* a Ga vacancy with added 2 H near the interface of Si3N4 on the polar faces of Al0.25Ga0.75N, 3.2 Å into the Al0.25Ga0.75N from interface 1, the metal face, (0001), of Al0.25Ga0.75N against Si3N4: DFT (r2SCAN) (remark: one site in one model; not checked against measurements) binding energy against dissociation into 2 free H atoms (positive = bound), with charge 0 conserved 9.41 eV, binding energy against dissociation into 2 free H atoms (positive = bound), with charge -1 conserved 9.53 eV, binding energy relative to 2 free H atoms (positive if bound), Fermi level at mid-gap of Al0.25Ga0.75N 9.52 eV, binding energy relative to 2 free H atoms (positive if bound), Fermi level at the CBM of Al0.25Ga0.75N 7.07 eV
* V_As–2H complex near the Al2O3/Ga-terminated GaAs(001) interface, 1.7 Å into the GaAs from interface 1, its upper cation-terminated (001) face against Al2O3: HISS (remark: one site in one model; includes a wider rearrangement of the stack; not checked against measurements) binding energy against dissociation into 2 free H atoms (positive = bound), with charge -1 conserved 6.55 eV
* a regular Sn-Al bond with added 2 H near the interface of amorphous Al2O3 on SnO(001), 0.7 Å into the SnO from interface 1: r²SCAN+rVV10 (remark: one site in one model; the passivant doesn't stay bonded at the defect; the defect moves or rebonds away from this site; not checked against measurements) Eb relative to 2 isolated H atoms (Eb > 0 if bound), EF at the valence band maximum of SnO 4.99 eV, binding energy relative to 2 free H atoms (positive if bound), Fermi level at mid-gap of SnO 4.99 eV, binding energy relative to 2 free H atoms (positive if bound), Fermi level at the CBM of SnO 4.99 eV
* an O vacancy with added 2 H near the interface of amorphous SiO2 on monolayer MoS2, 1.8 Å into the amorphous SiO2 from interface 1: HSE06+D3(BJ) (remark: one site in one model; includes a wider rearrangement of the stack; the passivant doesn't stay bonded at the defect; not checked against measurements) binding energy against dissociation into 2 free H atoms (positive = bound), with charge +2 conserved 3.33 eV
* an N vacancy with added 2 H near the interface of Si3N4 on the polar faces of GaN, 1.5 Å into the amorphous Si3N4 from interface 1, the Ga face, (0001), of GaN against Si3N4: HISS (remark: one site in one model; the defect moves or rebonds away from this site; the passivant doesn't stay bonded at the defect; not checked against measurements) Eb relative to 2 isolated H atoms (Eb > 0 if bound), EF at the valence band maximum of GaN 8.77 eV
* regular As-As bond with 2 added H atoms near the Al2O3/As-terminated In0.5Ga0.5As(001) interface, 1.2 Å inside In0.5Ga0.5As from interface 2, where its bottom As-terminated (001) surface meets Al2O3: hybrid DFT (HSE06) (remark: one site in one model; includes a wider rearrangement of the stack; not checked against measurements) binding energy against dissociation into 2 free H atoms (positive = bound), with charge +1 conserved 4.70 eV
* an O vacancy with added 2 H near the interface of Al2O3 on GaN(0001), 4.8 Å into the amorphous Al2O3 from interface 1, the Ga face, (0001), of GaN against Al2O3: hybrid DFT (HSE06) (remark: one site in one model; a lower state of another sort isn't counted; a lower structure may be missing; not checked against measurements) binding energy against dissociation into 2 free H atoms (positive = bound), with charge +2 conserved 5.99 eV, binding energy relative to 2 free H atoms (positive if bound), Fermi level at mid-gap of GaN 5.99 eV
* Ga vacancy plus 2 H near the interface of Al2SiO5 on GaN(0001), Ga-face GaN(0001)/Al2SiO5, interface no. 1, 3.5 Å on the GaN side: DFT (r2SCAN) (remark: one site in one model; the defect moves or rebonds away from this site; includes a wider rearrangement of the stack; an unsure charge correction; not checked against measurements) binding energy against dissociation into 2 free H atoms (positive = bound), with charge +4 conserved 7.52 eV, binding energy against dissociation into 2 free H atoms (positive = bound), with charge +3 conserved 7.54 eV, binding energy against dissociation into 2 free H atoms (positive = bound), with charge +2 conserved 7.29 eV, Eb relative to 2 isolated H atoms (Eb > 0 if bound), EF at the valence band maximum of GaN 7.52 eV